compound & space group & method & remark & logarithmic volume derivative of the magnetic moment & bulk modulus (K) [GPa] & lab value \\
\hline
tetragonal scandium silicide (Sc$_5$Si$_3$) & I4/mcm, No. 140 & DFT (r2SCAN) & - & 1.19 & 87.7 & - \\
bcc Fe & Im$\bar{3}$m, No. 229 & DFT (r2SCAN) & - & 0.54 & 175 & bulk modulus 173 GPa (α, bcc, single crystal, 298 K, derived from measured single-crystal elastic constants) \\
Sc3CuZn & Cmcm & DFT (r2SCAN) & - & -0.29 & 77.5 & - \\
tetragonal FeNiPt$_2$ intermetallic & I4/mmm, No. 139 & DFT (r2SCAN) & - & 0.58 & 225 & - \\
LaMnIn5 & P4/mmm & DFT (r2SCAN) & - & 0.60 & 54.2 & - \\
monoclinic Ba$_8$AuSn$_2$ intermetallic & C2/m, No. 12 & DFT (r2SCAN) & - & 1.42 & 15.7 & - \\
Sr3La2Co4FeO15 & P1 & r2SCAN+U & - & 0.49 & 157 & - \\
tetragonal ordered Hf$_{0.2}$Ti$_{0.8}$In & P4/mmm, No. 123 & DFT (r2SCAN) & - & 2.86 & 94.5 & - \\
trigonal praseodymium manganese arsenide (Pr$_4$Mn$_2$As$_5$) & P$\bar{3}$m1, No. 164 & DFT (r2SCAN) & 4f moments left out & 0.36 & 73.0 & - \\
Heusler MnPd$_2$Sb & - & DFT (r2SCAN) & - & 0.25 & 132 & - \\
cubic TiCoCuGa intermetallic & F$\bar{4}$3m, No. 216 & DFT (r2SCAN) & - & 1.51 & 156 & - \\
rhombohedral Nb$_3$V$_3$Sn$_2$ intermetallic & R32, No. 155 & DFT (r2SCAN) & - & 5.82 & 145 & - \\
monoclinic yttrium platinum germanide (Y$_2$PtGe$_2$) & C2/m, No. 12 & DFT (r2SCAN) & - & -2.17 & 101 & - \\
Sr8InGa2 & C2/m & DFT (r2SCAN) & - & 2.36 & 18.9 & - \\
CuCrSnTe4 & Imma & r2SCAN+rVV10 & - & 0.67 & 58.5 & - \\
monoclinic manganese aluminum germanide (MnAlGe) & Cm, No. 8 & DFT (r2SCAN) & - & 1.69 & 81.5 & - \\
tetragonal Ba$_8$Ag intermetallic & I4/mmm, No. 139 & DFT (r2SCAN) & - & 0.49 & 8.8 & - \\
monoclinic strontium manganese germanide (SrMnGe$_2$) & P2$_1$/m, No. 11 & DFT (r2SCAN) & - & 0.52 & 54.4 & - \\
monoclinic iridium vanadium oxide (IrVO$_5$) & C2/c, No. 15 & DFT (r2SCAN) & - & 1.46 & 34.8 & - \\
orthorhombic vanadium zinc nitride (V$_3$ZnN) & Cmcm, No. 63 & DFT (r2SCAN) & - & 11.9 & 165 & - \\
orthorhombic barium zinc germanide (Ba$_4$Zn$_3$Ge) & Pmm2, No. 25 & DFT (r2SCAN) & - & -0.46 & 18.4 & - \\
V2WGe6 & C222 & DFT (r2SCAN) & - & 4.34 & 149 & - \\
Fe2PtGe & P4/mmm & DFT (r2SCAN) & - & 0.67 & 169 & - \\
MnCoGe & Ima2 & DFT (r2SCAN) & - & 0.61 & 145 & - \\
orthorhombic La$_4$CoPt$_3$ intermetallic & Pmm2, No. 25 & DFT (r2SCAN) & - & 2.58 & 74.5 & - \\
orthorhombic Ti$_5$Ag intermetallic & Cmmm, No. 65 & DFT (r2SCAN) & - & 1.14 & 113 & - \\
Y8IrAg2 & C2/m & DFT (r2SCAN) & - & 1.22 & 57.6 & - \\
Sc2ZrAl2 & Cmcm & DFT (r2SCAN) & - & 2.26 & 85.0 & - \\
tetragonal Ta$_3$Mn$_4$Al intermetallic & P4/mmm, No. 123 & DFT (r2SCAN) & - & 0.96 & 173 & - \\
orthorhombic barium lanthanum silicide (BaLaSi$_2$) & Cmcm, No. 63 & DFT (r2SCAN) & - & 1.20 & 41.3 & - \\
monoclinic calcium indium germanide (Ca$_8$In$_2$Ge) & C2/m, No. 12 & DFT (r2SCAN) & - & 0.85 & 27.3 & - \\
tetragonal Sc$_2$MnNi$_9$ intermetallic & P4/mmm, No. 123 & DFT (r2SCAN) & - & 0.91 & 166 & - \\